Simulation summary

Crystal; Symmetry; Case; Functional; Result
Ag1 Cu1 Hg1 S4 Si1; No. 82; temperature: 300; HSE06; "κL along the highest-κL direction (BTE, HSE06, 300 K) 1.27 W/(m·K); orientation-averaged phonon thermal conductivity at 300 K excluding phonon-isotope scattering (BTE with the HSE06 hybrid functional) 1.11 W/(m·K); four-phonon scattering rate normalized to the total rate for heat-carrying phonons at 300 K (BTE at the HSE06 level) 27.0 %; phonon mean-free-path at a normalised accumulated thermal conductivity of 0.5 at 300 K (Peierls–Boltzmann equation, HSE06) 52.7 nm; aa component of the lattice thermal conductivity tensor at 300 K (phonon Boltzmann equation, DFT-HSE06) 1.27 W/(m·K); b-axis lattice thermal conductivity at 300 K (HSE06, phonon BTE) 1.27 W/(m·K)"
Cs2 Ga1 Li3 O4; No. 72; -; r²SCAN, of the electrons alone, at long wavelengths; "birefringence 0.032; optical index n 1.793"